According to WC, ScBiFe2O6 [R3] (without spin polarization) has an electronic density of states near the Fermi level (within about 0.2 eV) of 0.826 states/eV per atom.

At the GFN1-xTB (tight binding) level, TaSi4C5 [P3m1] (under biaxial strain of -1.5% in the (0001) plane) shows an electronic density of states near the Fermi level (within about 0.2 eV) of 0.362 states/eV per atom, a ΔE vs. the undeformed cell of 7.101 meV atom⁻¹ and an average in-plane stress (tensile positive) of -6.394 GPa.

At the PBEsol level, Au2Cu2InSb [I4mm] shows an electronic density of states near the Fermi level (within about 0.2 eV) of 0.304 states/eV per atom.

According to LAK, IrPt2PdSi4 [Pm] has an electronic density of states near the Fermi level (within about 0.2 eV) of 0.220 states/eV per atom.

According to LDA, PdAg2Cu3Sn2 [Pm] has an electronic density of states near the Fermi level (within about 0.2 eV) of 0.304 states/eV per atom.

According to PBE, CsMn2Bi2 [I4/mmm] (remark: not the ground state) has an electronic density of states near the Fermi level (within about 0.2 eV) of 0.774 states/eV per atom, a spin polarization near E_F of -11.87 % and a highest spin moment of any atom of 4.048 Bohr magnetons.

According to optB86b-vdW, VWGe2Si2 [P4/mmm] (+2% biaxial strain parallel to (001), zero out-of-plane strain) has an electronic density of states near the Fermi level (within about 0.2 eV) of 0.379 states/eV per atom, a ΔE vs. the undeformed cell of 14.02 meV atom⁻¹ and an average in-plane stress (tensile positive) of 7.663 GPa.

According to LDA, Ti6GaAs [P-6m2] (-1% biaxial strain in the (0001) plane) has an electronic density of states near the Fermi level (within about 0.2 eV) of 0.921 states/eV per atom.

According to MS2, LuIn3 [Pm-3m] has an electronic density of states near the Fermi level (within about 0.2 eV) of 0.432 states/eV per atom.

At the PBE level, Cu4S2SeTe [R3m] shows an electronic density of states near the Fermi level (within about 0.2 eV) of 0.767 states/eV per atom.

According to RPBE, Ba2TiTaO6 [P4/mmm] (+2% biaxial strain parallel to (001), zero out-of-plane strain) has an electronic density of states near the Fermi level (within about 0.2 eV) of 0.258 states/eV per atom, a spin polarization near E_F of 22.91 % and a highest spin moment of any atom of 0.387 Bohr magnetons.

At the TPSS level, D019 Ti3Sn [P63/mmc] shows an electronic density of states near the Fermi level (within about 0.2 eV) of 1.038 states/eV per atom.

According to r2SCAN, W3Ni [Pm-3m] has an electronic density of states near the Fermi level (within about 0.2 eV) of 0.715 states/eV per atom and a mean Fermi speed of 5.602 10⁵ m/s.

At the PBE level, TiNbRu2 [Fm-3m] (remark: doubtful) shows an electronic density of states near the Fermi level (within about 0.2 eV) of 0.896 states/eV per atom.

At the PBE level, Zr4WC5 [R-3m] shows an electronic density of states near the Fermi level (within about 0.2 eV) of 0.240 states/eV per atom.

According to SCAN, HfCu [P-6m2] has an electronic density of states near the Fermi level (within about 0.2 eV) of 0.886 states/eV per atom and a mean Fermi speed of 3.424 10⁵ m/s.